Simulation summary

With LAK, we obtain for ordered Sn₀.₅Si₀.₅O₂ [Pc, No. 7] (remark: doubtful) a direction-averaged hole mass m_h (harmonic mean) of 5.123 m0.
Calculations on InGaAlAs₃ [Imm2, No. 44] with PBE+D3(BJ) yield a direction-averaged hole mass m_h (harmonic mean) of 0.095 m0.
With PBE, we obtain for YScAl₄N₆ [Cm, No. 8] a direction-averaged hole mass m_h (harmonic mean) of 1.454 m0.
Calculations on a 2D form of InOCl (indium oxide chloride) [Pmmn, No. 59] (1 layer) with PBE+D3(BJ) (remark: doubtful) yield a direction-averaged hole mass m_h (harmonic mean) of 1.345 m0.
With SCAN, we obtain for SnSi5C6 [Cm] a direction-averaged hole mass m_h (harmonic mean) of 0.519 m0.
With SCAN, we obtain for Sc4Au4Sn3Ge [P-43m] a direction-averaged hole mass m_h (harmonic mean) of 0.283 m0 and an E_mix (ref. ScAuSn and ScAuGe, both F4̄3m) of 9.438 meV per atom.
Calculations on Cs₂GaBSe₆ [P2₁, No. 4] with mBJ yield a direction-averaged hole mass m_h (harmonic mean) of 2.212 m0.
With r2SCAN, we obtain for Sc₄O₃S₃ [R32, No. 155] a direction-averaged hole mass m_h (harmonic mean) of 0.673 m0.